We ran r²SCAN on the substitutional Mo-Ti pair (both on Cu sites) in Cu (Fm$\bar{3}$m, #225) (108-site supercell, pair separation 2.49 Å, lattice-site separation 2.53 Å, 4 common host neighbors) and found that its nearest Ti–Cu separation is 2.57 Å and its Ti off-site displacement is 0.03 Å.